Simulation summary

| Crystal | Symmetry | System | Theory | Remark | N↑ − N↓ in the atom's Voronoi cell [electrons] |
|---|---|---|---|---|---|
| HfO2 | Pca21 | vacancy-carbon pair (Vac_O–C_O), charge -1, spin 1/2, on the O site with 3 Hf at a mean 2.10 Å and the O site with 4 Hf at a mean 2.18 Å, about C1 symmetry, nucleus: Hf with 6 O at 2.09 to 2.29 Å and 1 C at 2.13 Å, 6.33 Å from the atom with the most spin | DD-PBE0 on HSE06 geometries | this charge is never the stable one; the electron may be partly the host's own | 0.019 |
| diamond cubic Si | - | technetium substitutional, charge 0, spin 1/2, about D2d symmetry, nucleus: Tc with 4 Si at 2.37 Å, part of the defect and with the most spin | r²SCAN on HSE06 geometries | - | 0.895 |
| 4H-CSi | - | iron interstitial, 4H polytype, charge -1, spin 1/2, about C1 symmetry, nucleus: Si with 4 C at 1.88 to 2.00 Å and 1 Fe at 2.22 Å, 2.22 Å from the atom with the most spin | PBEsol on HSE06 geometries | - | 0.013 |
| beta-N4Si3 | P63/m | oxygen-aluminum pair (O_i–Al_Si), charge 0, spin 1/2, about C1 symmetry, nucleus: Si with 4 N at 1.73 to 1.74 Å, 3.29 Å from the atom with the most spin | PBEsol on HSE06 geometries | - | 0.007 |